Simulation summary

According to optPBE-vdW, a (110)-oriented surface of CaZn$_{2}$Sb$_{2}$ [Amm2] (12.2 Å slab) (remark: doubtful: the cells may differ in a second way, such as a distortion that only some of them made, so their differences needn't come from the stated change) has an IP of 4.38 eV. At the HISS level, an isolated sheet of Bi$_{2}$S$_{2}$Se shows an IP of 7.20 eV.